DFT results

Q: What does optB88-vdW//rev-vdW-DF2 give for CH3CH(CH3)OH on CH3-precovered Ru(0001) (5.9 CH3/nm²) (1.02 nm² cell) (remark: the same calculation in rev-vdW-DF2 missed its lab check on clean surfaces)?
A: The adsorption energy (negative if bound) is -0.80 eV and the change in adsorption energy from the clean surface (positive if weaker) is 0.16 eV.

Q: What does optB88-vdW//rev-vdW-DF2 give for Rh(C2H4)2(acac) adsorbed on Rh(211) precovered with 1.7 acac per nm² (1.78 nm² cell, acac: acetylacetonate) (remark: the same calculation in rev-vdW-DF2 missed its lab check on clean surfaces)?
A: The adsorption energy (negative if bound) is -1.61 eV.

Task: estimate the r2SCAN+rVV10//rev-vdW-DF2 result for AlHI2* on Al/Cu-terminated θ-CuAl2(101) (remark: the same calculation in rev-vdW-DF2 missed its lab check).
Answer: adsorption energy (negative if bound) -2.03 eV and formation energy (against Al(s), HI(g) and H2(g)) -3.48 eV

Task: estimate the RPBE//rev-vdW-DF2 result for IrCl(CO)3 adsorbed on Ir(111) with an Al precoverage of 11.6 nm⁻² (1.03 nm² cell) (remark: the same calculation in rev-vdW-DF2 missed its lab check on clean surfaces; the surface itself rearranges; an adsorbed state may be short-lived; it may split as it lands; the search may have missed a lower arrangement of the layer).
Answer: adsorption energy (negative if bound) -0.93 eV and change in adsorption energy from the clean surface (positive if weaker) 0.63 eV

Task: estimate the rev-vdW-DF2//r2SCAN+rVV10 result for WF6 on InP(100)-(2×2) whose top layer is P dimers, each capped by one H (coverage 0.72 per nm², intact) (remark: not checked against measurements).
Answer: adsorption energy (negative if bound) -0.40 eV

Task: estimate the rev-vdW-DF2//r2SCAN+rVV10 result for W(NtBu)2(NMe2)2 adsorbed on bare AlN(10-10) (coverage 0.59 per nm², intact) (remark: not checked against measurements; at best metastable, as a reacted form is lower in r2SCAN+rVV10).
Answer: adsorption energy (negative if bound) -4.31 eV

Q: What does RPBE-D3//r2SCAN+rVV10 give for thiophene adsorbed on Si(111), with one H on each top Si atom (coverage 0.87 per nm², intact) (remark: not checked against measurements)?
A: The adsorption energy (negative if bound) is -0.31 eV.

Task: estimate the optB88-vdW//rev-vdW-DF2 result for Al(C2H5)3 adsorbed on Al/Ru-terminated RuAl(110) (remark: the same calculation in rev-vdW-DF2 missed its lab check).
Answer: adsorption energy (negative if bound) -2.31 eV and formation energy (against Al(s), CH4(g) and H2(g)) 1.89 eV

Q: What does r2SCAN+rVV10//rev-vdW-DF2 give for MoI4* on Si-terminated Mo3Si(110) precovered with 17.7 Si*/nm² (1.35 nm² cell) (remark: the same calculation in rev-vdW-DF2 missed its lab check on clean surfaces; the surface itself rearranges; the search may have missed a lower arrangement of the layer)?
A: The adsorption energy (negative if bound) is -3.16 eV.

Task: estimate the optB88-vdW//rev-vdW-DF2 result for N2O adsorbed on Mo(110) precovered with 1.1 PhMe per nm² (1.75 nm² cell) (remark: the same calculation in rev-vdW-DF2 missed its lab check on clean surfaces; an adsorbed state may be short-lived; it may split as it lands).
Answer: adsorption energy (negative if bound) -2.38 eV

Task: estimate the RPBE//rev-vdW-DF2 result for SiCl4 adsorbed on (112)-oriented, Si-terminated tetragonal WSi2 after prior adsorption of 8.0 Cl atoms/nm² (1.24 nm² cell) (remark: the same calculation in rev-vdW-DF2 missed its lab check on clean surfaces; the surface itself rearranges; the layer has a lower arrangement that the search missed; may include a further rebuilding of the surface).
Answer: adsorption energy (negative if bound) 0.20 eV and change in adsorption energy from the clean surface (positive if weaker) -0.03 eV

Q: What does r2SCAN+rVV10//rev-vdW-DF2 give for Mo(C6H6)2 adsorbed on (112)-oriented, Si-terminated tetragonal MoSi2 after prior adsorption of 19.4 Mo atoms/nm² (1.65 nm² cell) (remark: the same calculation in rev-vdW-DF2 missed its lab check on clean surfaces; the surface itself rearranges; an adsorbed state may be short-lived)?
A: The adsorption energy (negative if bound) is -7.21 eV.

Q: What does optB88-vdW//rev-vdW-DF2 give for Co(CO)3(NO) on Al/Co-terminated CoAl(110) at an initial Al adatom coverage of 14.3 × 10¹⁴ cm⁻² (0.91 nm² cell) (remark: the same calculation in rev-vdW-DF2 missed its lab check on clean surfaces; the surface itself rearranges; the layer rearranges into a lower form than its reference; an adsorbed state may be short-lived)?
A: The adsorption energy (negative if bound) is -3.00 eV and the change in adsorption energy from the clean surface (positive if weaker) is -0.13 eV.

Task: estimate the r2SCAN+rVV10//rev-vdW-DF2 result for AlH(CH3)2 on Al/Rh-terminated RhAl(110) in the presence of preadsorbed PF3 (3.0 × 10¹⁴ cm⁻²) (1.01 nm² cell) (remark: the same calculation in rev-vdW-DF2 missed its lab check on clean surfaces).
Answer: adsorption energy (negative if bound) -2.52 eV

Q: What does HSE06-D3//r2SCAN+rVV10 give for CF4 adsorbed on bare β-Si3N4(0001) (coverage 0.67 per nm², intact) (remark: not checked against measurements; the surface is metastable, as it has a lower form; at best metastable, as a reacted form is lower in r2SCAN+rVV10)?
A: The adsorption energy (negative if bound) is -0.27 eV.

Task: estimate the HSE06-D3//r2SCAN+rVV10 result for hexafluorobutadiene adsorbed on bare bixbyite Y2O3(111) (coverage 0.52 per nm², intact) (remark: not checked against measurements; at best metastable, as a reacted form is lower in r2SCAN+rVV10).
Answer: adsorption energy (negative if bound) -2.86 eV

Q: What does ωB97M-V//r2SCAN+rVV10 give for Hf(NMe2)4 adsorbed on fluorinated anatase TiO2(001), with 4.7 terminal F per nm² (coverage 0.78 per nm², intact) (remark: not checked against measurements; the real surface's reconstruction is left out; at best metastable, as a reacted form is lower in r2SCAN+rVV10)?
A: The adsorption energy (negative if bound) is -3.24 eV.

Task: estimate the RPBE-D3//r2SCAN+rVV10 result for NH2 adsorbed on GaAs(100)-(2×2), ending in As dimers with one H each (coverage 0.78 per nm², intact) (remark: not checked against measurements; a self-trapped state could be lower; the gap nearly closes, so it's sensitive to the cell and method; at best metastable, as a reacted form is lower in r2SCAN+rVV10).
Answer: adsorption energy (negative if bound) -1.18 eV

Q: What does ωB97M-V//r2SCAN+rVV10 give for clean monoclinic HfO2(-111) substrate after HfI4 adsorption (coverage 0.76 per nm², intact) (remark: not checked against measurements)?
A: The adsorption energy (negative if bound) is -4.31 eV.

Task: estimate the optB88-vdW//rev-vdW-DF2 result for Al(CH3)2Cl adsorbed on Al/Ni-terminated NiAl(110) precovered with 3.2 CH2CHCH2 per nm² (0.94 nm² cell) (remark: the same calculation in rev-vdW-DF2 missed its lab check on clean surfaces).
Answer: adsorption energy (negative if bound) -1.15 eV and change in adsorption energy from the clean surface (positive if weaker) 0.07 eV

Q: What does ωB97M-V//r2SCAN+rVV10 give for Ti(OiPr)4 adsorbed on fluorinated monoclinic ZrO2(-111), with 18.0 F per nm² (coverage 0.56 per nm², intact) (remark: not checked against measurements; the surface is metastable, as it has a lower form; a bond of the surface opens)?
A: The adsorption energy (negative if bound) is -2.51 eV.

Q: What does r2SCAN+rVV10 give for C2H6 adsorbate on a clean wurtzite ZnO(10-10) slab (coverage 0.75 per nm², intact)?
A: The adsorption energy (negative if bound) is -0.47 eV.

Task: estimate the r2SCAN+rVV10 result for RuCp2 adsorbed on fluorinated α-Al2O3(1-102), with 8.2 terminal F and 8.2 bridging F per nm² (coverage 0.82 per nm², intact) (remark: not checked against measurements; the clean slab may have lower forms; the surface is metastable, as it has a lower form; a bond of the surface opens).
Answer: adsorption energy (negative if bound) -2.38 eV

Task: estimate the rev-vdW-DF2 result for cyclo[CH2CH2CH2CH2CH2CH2CH2CH2]* on Pt(111) (remark: this method missed its lab check).
Answer: adsorption energy (negative if bound) -0.84 eV and formation energy (against CH4(g) and H2(g)) 4.62 eV